Simulation summary

DFT (r2SCAN) run on K3Pr2SmO6 [C2/m] finished: VB1–VB2 splitting = 0.00 eV
r2SCAN+rVV10 run on K2Zn3Cl8 [C2/m] finished: VB1–VB2 splitting = 0.00 eV
DFT (r2SCAN) run on CsNdCr2O8 [P2/c] finished: VB1–VB2 splitting = 0.00 eV
DFT (r2SCAN) run on FrBiO3 [R-3] finished: VB1–VB2 splitting = 0.00 eV
DFT (r2SCAN) run on SrCaSmBiO6 [P-1] finished: VB1–VB2 splitting = 0.02 eV
r2SCAN+rVV10 run on Rb3TiBr7 [Cm] finished: VB1–VB2 splitting = 0.00 eV
r2SCAN+rVV10 run on NaPbVO4 [P2_1/m] finished: VB1–VB2 splitting = 0.00 eV
r2SCAN+rVV10 run on (H3O)I·2H2O [Cc] finished: VB1–VB2 splitting = 0.00 eV
DFT (r2SCAN) run on Al3O3(PO4) [R3m] finished: VB1–VB2 splitting = 0.08 eV
r2SCAN+rVV10 run on Rb2TlGaBr4 [P2/m] finished: VB1–VB2 splitting = 0.13 eV
DFT (r2SCAN) run on Ag2MgHgCl6 [R3] finished: VB1–VB2 splitting = 0.00 eV
DFT (r2SCAN) run on IrPSe [Pmn21] finished: VB1–VB2 splitting = 0.31 eV
DFT (r2SCAN) run on Ag2ZnF4 [Pbam] finished: VB1–VB2 splitting = 0.00 eV
DFT (r2SCAN) run on TlAg2PO4 [I222] finished: VB1–VB2 splitting = 0.65 eV
r2SCAN+rVV10 run on Tl2HfSe3 [P2_1/m] finished: VB1–VB2 splitting = 0.62 eV
DFT (r2SCAN) run on ZrTiO4 (zirconium titanate) [I4_1md] finished: VB1–VB2 splitting = 0.49 eV
r2SCAN+rVV10 run on C10H8ClN3O2 [P-1] finished: VB1–VB2 splitting = 0.13 eV
r2SCAN+rVV10 run on Sr2HgSbP [Cmc2_1] finished: VB1–VB2 splitting = 0.04 eV
r2SCAN+rVV10 run on NaLiTlBr3 [P2_1/m] finished: VB1–VB2 splitting = 0.00 eV
DFT (r2SCAN) run on SrPdPt2O6 [Cmmm] finished: VB1–VB2 splitting = 0.26 eV
r2SCAN+rVV10 run on NbSeCl [R3m] finished: VB1–VB2 splitting = 1.64 eV
r2SCAN+rVV10 run on Tl2Ca2US6 [C2/m] finished: VB1–VB2 splitting = 0.12 eV
r2SCAN+rVV10 run on C6H2F4 [P21/c] finished: VB1–VB2 splitting = 0.00 eV
r2SCAN+rVV10 run on Ba2BiBr [R-3m] finished: VB1–VB2 splitting = 0.00 eV